Relaxed structures from a DFT study of B at the coincidence interface of Ru(0001) with Ti(0001)

They can include metastable forms and reference structures, such as a clean host or a free molecule. Learned potentials proposed many of the starting structures, and made any amorphous part.

A periodic cell (BRu96Ti52), relaxed in r2SCAN with the first 29 atoms held:
149
Lattice="10.8168 0 0 -5.4084 9.3676 0 -5.4084 3.1225 21.8611" pbc="T T T"
Ti -4.581 6.018 18.827
Ti 5.49 3.174 18.908
Ti -2.504 3.744 18.884
Ti 0.239 4.628 18.886
Ti 3.228 5.356 18.884
Ti -1.746 6.794 18.908
Ti 1.175 7.486 18.897
Ti -6.671 8.085 18.908
Ti -3.651 8.953 18.884
Ti -0.779 9.666 18.897
Ti -8.731 10.269 18.897
Ti -5.787 10.888 18.886
Ti -2.787 11.906 18.886
Ru 3.575 4.398 21.034
Ru -4.574 4.484 21.018
Ru -1.848 4.523 21.034
Ru -5.912 6.779 21.018
Ru -3.257 6.791 21.018
Ru -0.455 6.775 21.002
Ru 2.245 6.794 21.012
Ru -4.653 9.132 21.034
Ru -1.913 9.085 21.012
Ru 0.827 9.14 21.046
Ru -7.3 9.213 21.002
Ru -0.58 11.433 21.002
Ru -8.667 11.541 21.012
Ru 0.93 4.431 21.095
Ru -3.303 11.407 21.095
Ru -5.962 11.584 21.095
Ru -0.529 2.105 1.319
Ru 2.178 2.107 1.325
Ru 4.899 2.11 1.342
Ru 7.607 2.117 1.348
Ru 3.541 4.431 1.313
Ru 6.248 4.447 1.308
Ru -1.872 4.471 1.311
Ru 0.822 4.452 1.32
Ru -3.242 6.809 1.308
Ru -0.542 6.81 1.341
Ru 2.171 6.767 1.347
Ru 4.868 6.775 1.31
Ru -4.607 9.13 1.315
Ru -1.902 9.149 1.349
Ru 3.518 9.113 1.345
Ru 0.823 9.135 1.364
Ru 0.82 1.32 3.433
Ru 3.519 1.329 3.445
Ru 8.94 1.321 3.438
Ru -0.532 3.664 3.433
Ru 2.172 3.661 3.433
Ru 4.879 3.667 3.431
Ru 7.588 3.672 3.433
Ru -1.89 6.007 3.425
Ru 0.812 5.998 3.438
Ru 3.526 5.991 3.435
Ru 6.228 6.001 3.437
Ru 4.878 8.339 3.425
Ru -3.248 8.351 3.438
Ru 6.234 1.331 3.458
Ru 2.172 8.339 3.456
Ru -0.544 8.352 3.456
Ru -0.531 2.096 5.576
Ru 2.163 2.092 5.6
Ru 4.863 2.09 5.598
Ru 7.574 2.095 5.593
Ru -1.887 4.434 5.584
Ru 0.819 4.439 5.588
Ru 3.51 4.433 5.592
Ru 6.216 4.429 5.577
Ru -3.23 6.779 5.565
Ru -0.528 6.779 5.587
Ru 2.169 6.784 5.579
Ru 4.872 6.779 5.564
Ru -4.585 9.127 5.588
Ru -1.888 9.122 5.595
Ru 0.816 9.125 5.59
Ru 3.52 9.136 5.581
Ru -1.899 1.337 7.7
Ru 0.813 1.301 7.717
Ru 3.497 1.293 7.729
Ru 6.213 1.316 7.722
Ru 2.16 3.642 7.715
Ru 4.84 3.645 7.696
Ru -3.264 3.655 7.686
Ru -0.545 3.655 7.689
Ru -4.575 5.986 7.677
Ru -1.873 5.985 7.674
Ru 0.834 6.005 7.694
Ru 3.519 5.998 7.681
Ru -3.235 8.317 7.701
Ru -0.534 8.329 7.715
Ru -5.947 8.351 7.651
Ru 2.177 8.359 7.712
Ru -0.51 2.122 9.844
Ru 0.773 4.433 9.828
Ru 6.103 4.446 9.822
Ru -3.198 6.669 9.834
Ru 2.2 6.81 9.847
Ru 4.914 6.778 9.765
Ru 0.81 9.123 9.849
Ru 3.565 9.175 9.845
Ru 2.118 2.072 9.931
Ru 4.809 2.075 9.863
Ru 7.517 2.11 9.894
Ru -1.927 4.373 9.854
Ru 3.424 4.476 9.904
Ru -0.499 6.738 9.862
Ru -1.886 9.049 9.859
Ru -4.58 9.081 9.875
B -6.006 8.18 11.336
Ti 2.507 8.691 11.94
Ti -1.958 2.251 11.99
Ti 3.972 3.451 12.006
Ti -3.93 4.344 12.017
Ti -1.278 5.265 11.969
Ti 1.553 5.899 11.996
Ti -3.712 7.507 12.005
Ti -0.432 8.06 11.997
Ti -2.359 10.188 12.002
Ti 0.599 10.825 12.023
Ti 1.046 3.23 12.06
Ti 4.415 6.097 12.053
Ti -5.146 10.042 12.091
Ti -6.451 8.219 13.995
Ti 2.53 2.415 14.338
Ti 5.485 3.188 14.297
Ti -2.451 3.884 14.331
Ti 3.231 5.251 14.348
Ti -4.536 5.969 14.292
Ti -1.7 6.809 14.269
Ti 1.364 7.547 14.275
Ti -3.642 8.989 14.335
Ti -0.752 9.714 14.299
Ti 2.232 10.377 14.284
Ti 0.383 4.749 14.353
Ti -5.765 11.226 14.415
Ti -6.269 6.543 16.519
Ti -5.419 9.335 16.546
Ti 0.877 2.969 16.631
Ti 3.83 3.642 16.581
Ti -4.124 4.343 16.594
Ti -1.293 5.129 16.583
Ti 1.652 5.806 16.63
Ti -3.319 7.267 16.568
Ti -0.416 7.957 16.584
Ti 2.583 8.674 16.575
Ti -2.485 10.145 16.618
Ti 0.467 10.842 16.608
Ti -7.464 11.589 16.633

A periodic cell (BRu96Ti52), relaxed in r2SCAN with the first 29 atoms held:
149
Lattice="10.8168 0 0 -5.4084 9.3676 0 -5.4084 3.1225 21.8611" pbc="T T T"
Ti -4.581 6.018 18.827
Ti 5.49 3.174 18.908
Ti -2.504 3.744 18.884
Ti 0.239 4.628 18.886
Ti 3.228 5.356 18.884
Ti -1.746 6.794 18.908
Ti 1.175 7.486 18.897
Ti -6.671 8.085 18.908
Ti -3.651 8.953 18.884
Ti -0.779 9.666 18.897
Ti -8.731 10.269 18.897
Ti -5.787 10.888 18.886
Ti -2.787 11.906 18.886
Ru 3.575 4.398 21.034
Ru -4.574 4.484 21.018
Ru -1.848 4.523 21.034
Ru -5.912 6.779 21.018
Ru -3.257 6.791 21.018
Ru -0.455 6.775 21.002
Ru 2.245 6.794 21.012
Ru -4.653 9.132 21.034
Ru -1.913 9.085 21.012
Ru 0.827 9.14 21.046
Ru -7.3 9.213 21.002
Ru -0.58 11.433 21.002
Ru -8.667 11.541 21.012
Ru 0.93 4.431 21.095
Ru -3.303 11.407 21.095
Ru -5.962 11.584 21.095
Ru -0.524 2.112 1.319
Ru 2.183 2.115 1.319
Ru 4.907 2.117 1.34
Ru 7.612 2.124 1.347
Ru 3.546 4.439 1.309
Ru -1.868 4.478 1.309
Ru 0.827 4.459 1.319
Ru 6.254 4.455 1.311
Ru -3.236 6.815 1.311
Ru -0.536 6.817 1.34
Ru 2.177 6.774 1.347
Ru 4.875 6.784 1.311
Ru -4.603 9.138 1.31
Ru 3.524 9.121 1.341
Ru -1.895 9.156 1.346
Ru 0.828 9.141 1.361
Ru 0.829 1.337 3.431
Ru 3.531 1.342 3.436
Ru 8.949 1.333 3.437
Ru -0.521 3.674 3.431
Ru 2.179 3.675 3.431
Ru 4.889 3.679 3.427
Ru 7.598 3.68 3.434
Ru -1.879 6.02 3.427
Ru 0.823 6.013 3.437
Ru 3.533 6.009 3.433
Ru 6.238 6.018 3.429
Ru -3.235 8.365 3.434
Ru 4.885 8.356 3.427
Ru 6.244 1.342 3.453
Ru -0.533 8.361 3.453
Ru 2.184 8.351 3.453
Ru -0.519 2.115 5.589
Ru 2.182 2.117 5.59
Ru 4.879 2.11 5.592
Ru 7.587 2.109 5.598
Ru -1.872 4.445 5.567
Ru 6.233 4.449 5.565
Ru 0.83 4.455 5.589
Ru 3.523 4.461 5.566
Ru -3.214 6.798 5.566
Ru -0.513 6.795 5.592
Ru 2.181 6.806 5.597
Ru 4.883 6.809 5.565
Ru -4.568 9.148 5.567
Ru -1.867 9.14 5.598
Ru 0.831 9.141 5.587
Ru 3.534 9.15 5.591
Ru -4.577 6.018 7.643
Ru -1.884 1.347 7.714
Ru 0.836 1.332 7.701
Ru 3.53 1.318 7.714
Ru 6.221 1.339 7.716
Ru -3.243 3.672 7.686
Ru -0.525 3.674 7.7
Ru 2.183 3.682 7.7
Ru 4.851 3.672 7.67
Ru -1.85 5.989 7.67
Ru 0.849 6.022 7.713
Ru 3.54 6.036 7.685
Ru -3.212 8.347 7.687
Ru -0.516 8.341 7.716
Ru -5.915 8.394 7.67
Ru 2.197 8.374 7.716
Ru 6.182 4.436 9.771
Ru -3.176 6.758 9.774
Ru 4.901 6.86 9.771
Ru 0.832 9.14 9.821
Ru -0.493 2.121 9.866
Ru 2.165 2.137 9.865
Ru 4.832 2.141 9.871
Ru 7.523 2.124 9.899
Ru -1.892 4.365 9.853
Ru 0.823 4.43 9.867
Ru 3.467 4.52 9.851
Ru -0.512 6.738 9.871
Ru 2.228 6.855 9.899
Ru -1.845 9.077 9.9
Ru -4.487 9.169 9.854
Ru 3.586 9.177 9.872
B -4.578 6.017 11.154
Ti -1.962 2.082 11.996
Ti 3.85 3.599 12.022
Ti -1.292 5.167 12.019
Ti 1.515 5.724 11.994
Ti -0.386 8.001 11.998
Ti 2.419 8.666 11.997
Ti -5.485 9.301 12.02
Ti -2.479 10.258 11.997
Ti 0.442 10.761 11.999
Ti 0.828 2.9 12.065
Ti -3.959 4.074 12.065
Ti 4.242 6.457 12.059
Ti -3.214 7.533 12.063
Ti -4.583 6.018 14.091
Ti 2.508 2.451 14.338
Ti 5.375 3.117 14.313
Ti -2.437 3.807 14.335
Ti 0.374 4.58 14.338
Ti 3.249 5.27 14.332
Ti -1.641 6.727 14.311
Ti 1.266 7.46 14.288
Ti -6.666 8.213 14.31
Ti -3.739 8.983 14.335
Ti -0.852 9.602 14.29
Ti 2.065 10.365 14.288
Ti -5.811 11.032 14.339
Ti -4.154 4.367 16.534
Ti -6.224 6.473 16.534
Ti -3.365 7.214 16.534
Ti 0.827 2.898 16.632
Ti 3.772 3.626 16.606
Ti -1.276 5.084 16.605
Ti 1.64 5.778 16.611
Ti -0.432 7.946 16.615
Ti 2.49 8.649 16.613
Ti -5.424 9.349 16.605
Ti -2.492 10.124 16.613
Ti 0.422 10.827 16.613
Ti -7.482 11.525 16.613

A periodic cell (BRu96Ti52), relaxed in r2SCAN with the first 29 atoms held:
149
Lattice="10.8168 0 0 -5.4084 9.3676 0 -5.4084 3.1225 21.8611" pbc="T T T"
Ti -4.581 6.018 18.827
Ti 5.49 3.174 18.908
Ti -2.504 3.744 18.884
Ti 0.239 4.628 18.886
Ti 3.228 5.356 18.884
Ti -1.746 6.794 18.908
Ti 1.175 7.486 18.897
Ti -6.671 8.085 18.908
Ti -3.651 8.953 18.884
Ti -0.779 9.666 18.897
Ti -8.731 10.269 18.897
Ti -5.787 10.888 18.886
Ti -2.787 11.906 18.886
Ru 3.575 4.398 21.034
Ru -4.574 4.484 21.018
Ru -1.848 4.523 21.034
Ru -5.912 6.779 21.018
Ru -3.257 6.791 21.018
Ru -0.455 6.775 21.002
Ru 2.245 6.794 21.012
Ru -4.653 9.132 21.034
Ru -1.913 9.085 21.012
Ru 0.827 9.14 21.046
Ru -7.3 9.213 21.002
Ru -0.58 11.433 21.002
Ru -8.667 11.541 21.012
Ru 0.93 4.431 21.095
Ru -3.303 11.407 21.095
Ru -5.962 11.584 21.095
Ru -0.509 2.097 1.318
Ru 2.196 2.102 1.321
Ru 4.921 2.104 1.339
Ru 7.627 2.107 1.348
Ru 0.842 4.446 1.323
Ru 3.562 4.427 1.311
Ru 6.269 4.441 1.313
Ru -1.853 4.464 1.315
Ru -3.222 6.799 1.311
Ru -0.522 6.8 1.341
Ru 2.192 6.761 1.348
Ru 4.888 6.769 1.313
Ru -4.59 9.121 1.311
Ru -1.883 9.141 1.349
Ru 3.538 9.105 1.342
Ru 0.842 9.126 1.364
Ru 0.856 1.305 3.434
Ru 3.556 1.318 3.436
Ru 8.978 1.303 3.436
Ru -0.493 3.649 3.43
Ru 2.21 3.653 3.433
Ru 4.914 3.656 3.435
Ru 7.626 3.656 3.427
Ru -1.852 5.994 3.433
Ru 0.851 5.988 3.443
Ru 3.56 5.983 3.439
Ru 6.262 5.992 3.436
Ru -3.214 8.336 3.435
Ru 4.911 8.326 3.431
Ru 6.27 1.315 3.453
Ru -0.507 8.335 3.458
Ru 2.21 8.325 3.458
Ru -0.482 2.074 5.574
Ru 2.219 2.083 5.587
Ru 4.915 2.073 5.58
Ru 7.631 2.064 5.587
Ru -1.823 4.411 5.575
Ru 0.873 4.422 5.589
Ru 3.569 4.427 5.589
Ru 6.275 4.415 5.563
Ru -3.184 6.755 5.571
Ru -0.477 6.759 5.595
Ru 2.221 6.769 5.606
Ru 4.929 6.766 5.588
Ru -4.539 9.103 5.586
Ru -1.84 9.1 5.591
Ru 0.866 9.104 5.588
Ru 3.575 9.105 5.598
Ru -3.181 3.619 7.645
Ru -1.822 1.282 7.708
Ru 0.887 1.283 7.69
Ru 3.568 1.271 7.691
Ru 6.268 1.288 7.7
Ru -0.447 3.617 7.692
Ru 2.24 3.643 7.701
Ru 4.92 3.624 7.696
Ru -4.527 5.948 7.688
Ru -1.81 5.954 7.689
Ru 0.891 5.969 7.716
Ru 3.596 5.997 7.71
Ru -5.877 8.317 7.707
Ru -3.176 8.285 7.687
Ru -0.473 8.307 7.715
Ru 2.231 8.339 7.732
Ru -0.432 2.014 9.842
Ru 4.84 2.055 9.848
Ru -1.803 4.321 9.786
Ru 6.282 4.315 9.83
Ru 3.611 4.493 9.844
Ru -3.139 6.663 9.834
Ru -4.467 9.106 9.845
Ru 0.846 9.112 9.849
Ru 7.641 2.036 9.854
Ru 2.22 2.095 9.851
Ru 0.905 4.392 9.899
Ru -0.436 6.719 9.867
Ru 2.251 6.799 9.862
Ru 5.061 6.778 9.896
Ru -1.83 9.028 9.858
Ru 3.633 9.099 9.918
B -3.166 3.638 11.357
Ti -1.462 5.296 11.921
Ti -2.496 10.32 11.949
Ti 5.987 1.902 11.995
Ti 0.684 2.938 12.046
Ti 3.543 3.657 12.027
Ti 1.346 5.812 12.024
Ti 3.975 6.691 11.97
Ti -3.373 7.589 11.987
Ti -0.518 8.149 12.011
Ti 2.212 8.818 11.986
Ti -1.914 1.963 12.066
Ti -4.69 5.085 12.082
Ti -5.522 9.316 12.056
Ti -2.753 3.895 13.995
Ti 2.37 2.551 14.34
Ti 5.215 3.29 14.311
Ti 0.184 4.586 14.295
Ti 3.189 5.356 14.299
Ti -1.796 6.787 14.263
Ti 1.147 7.512 14.293
Ti -6.862 8.32 14.313
Ti -3.722 9.054 14.334
Ti -0.898 9.788 14.266
Ti 1.946 10.399 14.331
Ti -4.732 6.324 14.388
Ti -5.862 11.115 14.391
Ti -4.175 4.373 16.517
Ti -1.395 5.098 16.539
Ti 3.732 3.692 16.613
Ti 1.558 5.794 16.593
Ti -6.369 6.54 16.572
Ti -3.361 7.325 16.594
Ti -0.493 8.001 16.588
Ti 2.433 8.699 16.627
Ti -5.472 9.341 16.576
Ti -2.539 10.194 16.608
Ti 0.354 10.89 16.613
Ti -7.546 11.637 16.561
Ti 0.794 2.943 16.657

A periodic cell (BRu96Ti52), relaxed in r2SCAN with the first 29 atoms held:
149
Lattice="10.8168 0 0 -5.4084 9.3676 0 -5.4084 3.1225 21.8611" pbc="T T T"
Ti -4.581 6.018 18.827
Ti 5.49 3.174 18.908
Ti -2.504 3.744 18.884
Ti 0.239 4.628 18.886
Ti 3.228 5.356 18.884
Ti -1.746 6.794 18.908
Ti 1.175 7.486 18.897
Ti -6.671 8.085 18.908
Ti -3.651 8.953 18.884
Ti -0.779 9.666 18.897
Ti -8.731 10.269 18.897
Ti -5.787 10.888 18.886
Ti -2.787 11.906 18.886
Ru 3.575 4.398 21.034
Ru -4.574 4.484 21.018
Ru -1.848 4.523 21.034
Ru -5.912 6.779 21.018
Ru -3.257 6.791 21.018
Ru -0.455 6.775 21.002
Ru 2.245 6.794 21.012
Ru -4.653 9.132 21.034
Ru -1.913 9.085 21.012
Ru 0.827 9.14 21.046
Ru -7.3 9.213 21.002
Ru -0.58 11.433 21.002
Ru -8.667 11.541 21.012
Ru 0.93 4.431 21.095
Ru -3.303 11.407 21.095
Ru -5.962 11.584 21.095
Ru -0.518 2.113 1.323
Ru 2.19 2.118 1.317
Ru 4.914 2.121 1.339
Ru 7.62 2.127 1.345
Ru 3.554 4.442 1.309
Ru -1.861 4.482 1.312
Ru 0.835 4.462 1.324
Ru 6.263 4.459 1.305
Ru -3.23 6.818 1.31
Ru -0.53 6.819 1.339
Ru 2.185 6.777 1.348
Ru 4.882 6.788 1.308
Ru -4.597 9.14 1.312
Ru 3.531 9.124 1.339
Ru -1.889 9.158 1.345
Ru 0.835 9.143 1.361
Ru 0.842 1.336 3.431
Ru 3.544 1.345 3.433
Ru 6.257 1.345 3.447
Ru 8.964 1.335 3.439
Ru -0.51 3.68 3.423
Ru 2.197 3.681 3.431
Ru 4.904 3.687 3.427
Ru 7.609 3.689 3.433
Ru -1.871 6.025 3.426
Ru 0.839 6.019 3.437
Ru 3.55 6.013 3.429
Ru 6.25 6.025 3.436
Ru -3.229 8.369 3.431
Ru 4.899 8.361 3.43
Ru -0.521 8.369 3.453
Ru 2.2 8.356 3.455
Ru -0.501 2.118 5.583
Ru 2.203 2.117 5.57
Ru 4.9 2.112 5.583
Ru 7.609 2.114 5.578
Ru -1.853 4.461 5.574
Ru 0.852 4.463 5.575
Ru 3.55 4.472 5.575
Ru 6.255 4.461 5.563
Ru -3.196 6.808 5.575
Ru -0.498 6.802 5.57
Ru 2.206 6.813 5.594
Ru 4.904 6.819 5.578
Ru -1.852 9.146 5.592
Ru 0.849 9.146 5.585
Ru -4.556 9.156 5.597
Ru 3.555 9.156 5.595
Ru 0.863 1.346 7.71
Ru 3.562 1.325 7.701
Ru 6.248 1.346 7.701
Ru -1.86 1.36 7.719
Ru -3.217 3.669 7.678
Ru -0.505 3.685 7.667
Ru 2.233 3.681 7.674
Ru 4.893 3.677 7.663
Ru -4.55 6.037 7.664
Ru -1.835 6.013 7.681
Ru 0.874 6.044 7.696
Ru 3.569 6.047 7.693
Ru -5.901 8.398 7.711
Ru -3.198 8.355 7.697
Ru -0.491 8.352 7.713
Ru 2.217 8.38 7.722
Ru 6.193 4.489 9.726
Ru 2.238 2.146 9.832
Ru 0.919 4.454 9.76
Ru -3.159 6.718 9.842
Ru -0.478 6.77 9.84
Ru 5.008 6.885 9.837
Ru 0.86 9.16 9.834
Ru -0.462 2.124 9.858
Ru 4.864 2.135 9.892
Ru 7.561 2.142 9.876
Ru -1.896 4.439 9.85
Ru 3.542 4.519 9.851
Ru 2.252 6.851 9.901
Ru -1.835 9.095 9.862
Ru -4.476 9.204 9.903
Ru 3.575 9.207 9.881
B -0.422 3.823 11.194
Ti 1.415 5.628 11.907
Ti -1.977 2.273 12.037
Ti 3.772 3.525 12.025
Ti -4.123 4.279 11.991
Ti 4.276 6.363 11.995
Ti -3.523 7.481 12.018
Ti -0.45 8.018 11.97
Ti 2.368 8.573 12.035
Ti -5.686 9.263 12.008
Ti -2.357 10.153 12.03
Ti 0.51 10.811 11.999
Ti 0.983 2.481 12.13
Ti -1.601 5.442 12.128
Ti 0.283 4.462 14.234
Ti -4.632 6.006 14.243
Ti 5.359 3.15 14.291
Ti 3.187 5.249 14.287
Ti -1.758 6.875 14.343
Ti 1.144 7.33 14.253
Ti -6.683 8.104 14.313
Ti -3.829 9.011 14.323
Ti -0.785 9.612 14.31
Ti 2.055 10.332 14.3
Ti 2.532 2.417 14.395
Ti -2.63 3.829 14.352
Ti -5.912 10.954 14.381
Ti 0.786 2.896 16.615
Ti 3.778 3.631 16.609
Ti -4.182 4.349 16.582
Ti -1.295 5.086 16.554
Ti 1.596 5.72 16.574
Ti -6.299 6.449 16.564
Ti -3.402 7.245 16.565
Ti -0.436 7.95 16.626
Ti 2.451 8.632 16.585
Ti -5.457 9.317 16.611
Ti -2.517 10.082 16.608
Ti 0.404 10.855 16.618
Ti -7.511 11.532 16.622

A periodic cell (BRu95Ti52), relaxed in r2SCAN with the first 29 atoms held:
148
Lattice="10.8168 0 0 -5.4084 9.3676 0 -5.4084 3.1225 21.8611" pbc="T T T"
Ti -4.581 6.018 18.827
Ti 5.49 3.174 18.908
Ti -2.504 3.744 18.884
Ti 0.239 4.628 18.886
Ti 3.228 5.356 18.884
Ti -1.746 6.794 18.908
Ti 1.175 7.486 18.897
Ti -6.671 8.085 18.908
Ti -3.651 8.953 18.884
Ti -0.779 9.666 18.897
Ti -8.731 10.269 18.897
Ti -5.787 10.888 18.886
Ti -2.787 11.906 18.886
Ru 3.575 4.398 21.034
Ru -4.574 4.484 21.018
Ru -1.848 4.523 21.034
Ru -5.912 6.779 21.018
Ru -3.257 6.791 21.018
Ru -0.455 6.775 21.002
Ru 2.245 6.794 21.012
Ru -4.653 9.132 21.034
Ru -1.913 9.085 21.012
Ru 0.827 9.14 21.046
Ru -7.3 9.213 21.002
Ru -0.58 11.433 21.002
Ru -8.667 11.541 21.012
Ru 0.93 4.431 21.095
Ru -3.303 11.407 21.095
Ru -5.962 11.584 21.095
Ru -0.511 2.109 1.325
Ru 2.196 2.114 1.323
Ru 4.921 2.114 1.343
Ru 3.56 4.437 1.316
Ru -1.853 4.473 1.314
Ru 0.84 4.456 1.326
Ru 6.269 4.453 1.317
Ru -3.22 6.811 1.316
Ru -0.521 6.813 1.344
Ru 4.887 6.782 1.31
Ru -4.589 9.136 1.311
Ru 3.536 9.12 1.346
Ru 7.626 2.12 1.35
Ru 2.191 6.771 1.351
Ru 0.84 9.138 1.368
Ru -1.88 9.154 1.352
Ru 0.856 1.328 3.438
Ru 3.554 1.336 3.443
Ru 8.972 1.33 3.446
Ru -0.496 3.67 3.441
Ru 2.208 3.671 3.437
Ru 4.918 3.674 3.43
Ru 7.626 3.676 3.437
Ru -1.848 6.005 3.433
Ru 3.554 6.001 3.438
Ru 6.264 6.015 3.433
Ru -3.212 8.363 3.432
Ru 4.909 8.36 3.427
Ru 6.273 1.337 3.467
Ru 0.849 6.006 3.453
Ru 2.207 8.345 3.465
Ru -0.508 8.356 3.468
Ru -3.163 6.794 5.55
Ru 4.898 6.815 5.542
Ru -0.483 2.105 5.597
Ru 2.223 2.113 5.598
Ru 4.919 2.095 5.58
Ru 7.618 2.119 5.621
Ru -1.833 4.436 5.606
Ru 0.876 4.446 5.606
Ru 6.279 4.446 5.566
Ru 3.567 4.452 5.59
Ru -0.477 6.782 5.599
Ru 2.219 6.788 5.606
Ru -4.534 9.134 5.593
Ru -1.839 9.132 5.604
Ru 0.863 9.133 5.604
Ru 3.567 9.145 5.601
Ru -4.562 6.054 7.594
Ru -1.842 1.342 7.707
Ru 0.895 1.313 7.703
Ru 3.58 1.311 7.713
Ru 6.264 1.32 7.73
Ru -0.443 3.644 7.707
Ru 2.263 3.681 7.729
Ru 4.934 3.659 7.678
Ru -1.795 5.975 7.697
Ru 0.888 6.002 7.735
Ru 3.59 6.029 7.704
Ru -3.172 8.299 7.697
Ru -0.486 8.322 7.734
Ru -5.89 8.372 7.689
Ru 2.229 8.353 7.726
Ru -3.223 3.695 7.753
B 5.949 4.802 9.253
Ru -3.22 6.399 9.835
Ru 5.018 6.857 9.846
Ru -0.417 2.025 9.857
Ru 2.232 2.11 9.865
Ru 4.878 2.083 9.893
Ru 7.564 2.094 9.882
Ru -1.736 4.277 9.886
Ru 0.919 4.406 9.911
Ru 3.78 4.518 9.909
Ru -0.473 6.71 9.897
Ru 2.292 6.804 9.888
Ru -4.451 9.127 9.857
Ru -1.819 9.068 9.893
Ru 0.863 9.102 9.855
Ru 3.596 9.179 9.886
Ti -4.345 4.362 11.45
Ti -3.492 7.388 11.912
Ti -2.174 2.171 12.002
Ti 0.599 2.928 12.023
Ti 3.533 3.58 12.028
Ti -1.431 5.246 12.003
Ti 1.445 5.79 11.998
Ti 4.248 6.443 12.039
Ti -0.528 8.044 12.008
Ti 2.337 8.664 12
Ti -5.602 9.338 11.99
Ti -2.589 10.193 11.982
Ti 0.382 10.813 12.016
Ti 5.348 3.217 14.204
Ti -2.656 3.875 14.216
Ti -4.644 5.983 14.169
Ti 2.362 2.435 14.333
Ti 0.281 4.578 14.316
Ti 3.166 5.308 14.335
Ti -1.76 6.81 14.3
Ti 1.149 7.477 14.276
Ti -6.748 8.195 14.291
Ti -3.843 8.941 14.296
Ti -0.942 9.682 14.3
Ti 1.988 10.334 14.325
Ti -5.924 11.06 14.331
Ti -4.197 4.345 16.511
Ti -6.28 6.486 16.547
Ti -3.409 7.249 16.542
Ti 0.789 2.911 16.633
Ti 3.754 3.617 16.569
Ti -1.357 5.084 16.556
Ti 1.581 5.782 16.606
Ti -0.464 7.965 16.609
Ti 2.454 8.642 16.612
Ti -5.477 9.356 16.585
Ti -2.566 10.113 16.603
Ti 0.362 10.867 16.601
Ti -7.522 11.58 16.59
